First-principles data

[r2SCAN meta-GGA] ScInS2 in P6_3/mmc: shear elastic modulus = 31 GPa, Young modulus = 77 GPa
[r2SCAN+rVV10] FeCrTe5 in Cmcm: atomic volume = 28 Å^3/atom
[r2SCAN+rVV10] Pd2CdPb in Fm-3m, (110) face: electron work function = 4.5 eV
[r2SCAN meta-GGA] Be7B2C3 in R3m: atomic volume = 7 Å^3/atom
[r2SCAN+U] CoRu2O4 in Fd-3m: atomic volume = 11 Å^3/atom
[G₀W₀@r2SCAN] BaSbF5 in Pbcm: calculated direct–fundamental quasiparticle gap difference (G₀W₀, electron–hole interaction neglected) = 0.24 eV
[r2SCAN+rVV10] BeCdSn2As4 in I-42m: atomic volume = 25 Å^3/atom
[r2SCAN+U] Ag2Fe2ZrO5 in P-1: volumetric mass density = 6.54 g/cm³, signed distance to the hull of all other phases (positive above) = 134 meV per atom, N(EF) = 0.05 per eV per atom
[r2SCAN meta-GGA] zinc aluminum selenide in P-42c: K0 = 15 GPa; vs experimental value: ZnAl2Se4 (defect chalcopyrite, I-4): bulk modulus = 43.7 GPa (second-order Birch-Murnaghan fit, high-pressure X-ray diffraction)
[r2SCAN+rVV10] rhombohedral Sb2Te3 in R-3m, no spin: volumetric mass density = 6.33 g/cm³, cohesive energy per atom = 2.75 eV atom⁻¹; vs experimental value: Sb2Te3 (R-3m): cohesive energy = 2.53 eV per atom (heats of formation); Sb2Te3 (trigonal, R-3m): density = 6.47 g/cm³
[r2SCAN meta-GGA] Ir3Cu5 in P4/mmm: atomic volume = 13 Å^3/atom
[r2SCAN+U] TiVO4 in P2/m: K0 = 173 GPa